Simulation summary

Q: What does HISS give for Ni4Pt (space group I4/m, No. 87)?
A: The net magnetization is 0.75 μ_B/atom.

Task: estimate the r2SCAN result for a N-on-O substitution (N_O) (2-fold site) in MgO3V (space group Cmcm, No. 63) (substitution level 1/24).
Answer: substitutional energy 3.55 eV

Task: estimate the r2SCAN+SOC result for AuCuPd7 (space group Cm, No. 8).
Answer: DOS within ~0.4 eV of E_F 1.291 states/eV per atom

Q: What does PET-OMat-S (machine-learned potential) give for a (110)-oriented surface of Co5GeSi4 (space group P4/m, No. 83) (film thickness 9.1 Å)?
A: The specific surface energy is 1.26 J/m².

Q: What does HISS give for a (010)-oriented surface of CaO3Zr (space group Cmcm, No. 63) (film thickness 20.7 Å)?
A: The electron affinity (EA) is 1.07 eV.

Task: estimate the MACE-MPA-0+D3(BJ) (machine-learned potential) result for Pb substituting for Sn in Hf2SnS3Se3 (space group P3m1) (1 in 4).
Answer: substitutional energy 1.43 eV

Task: estimate the SevenNet-0 (machine-learned potential) result for a Nb-on-Hf substitution (Nb_Hf) (6-fold site) in Ca4Hf4O11 (space group Pm, No. 6) (substitution level 1/8).
Answer: substitutional energy 3.34 eV

Q: What does r2SCAN give for a neutral Mg interstitial in MgZn3SeTe3 (space group Cm) (32-atom cell)?
A: The largest displacement of a host atom is 2.827 Å.

Task: estimate the BEEF-vdW result for Bi2GaY6 (space group P-62m, No. 189).
Answer: DOS within ~0.4 eV of E_F 1.385 states/eV per atom

Q: What does HSE06 give for a neutral Tl vacancy defect (v_Tl) in F6ThTl2 (space group P-62m, No. 189) (supercell of 27 atoms)?
A: The calculated maximum bandgap in the neighbourhood of the Fermi energy is 5.085 eV and the calculated HOMO-LUMO energy gap ΔE_HL is 0.000 eV.

Q: What does HSE03+SOC give for a (110)-oriented surface of Al2NiRh (space group Fm-3m, No. 225) (film thickness 4.1 Å)?
A: The DOS within ~0.2 eV of E_F is 0.500 states/eV per atom.

Q: What does PBEsol give for a (100)-oriented surface of FH5Rb2Si (space group I4mm, No. 107) (film thickness 5.7 Å)?
A: The ionization potential (IP) is 4.28 eV.

Task: estimate the WC result for the (10-10) surface of Zr2V3Pt (space group P63/mmc) (13.2 Å film).
Answer: DOS within ~0.2 eV of E_F 1.227 states/eV per atom

Q: What does PBEsol give for MgNi9Y2 (space group R3m, No. 160)?
A: The elastic tensor component C13 is 96.47 GPa, the elastic tensor component C33 is 266.1 GPa, the elastic tensor component C44 is 64.94 GPa, the maximum site-projected spin moment is 0.217 μ_B, the Hill-averaged Poisson ratio is 0.308 and the speed of sound (longitudinal, polycrystalline) is 5.644 km/s.

Task: estimate the mBEEF result for a (110)-oriented surface of HfMoPdTi (space group P4mm, No. 99) (film thickness 6.8 Å).
Answer: specific surface energy 2.08 J/m²

Task: estimate the PBEsol result for MgSn2 (space group P-62m, No. 189).
Answer: DOS within ~0.4 eV of E_F 0.530 states/eV per atom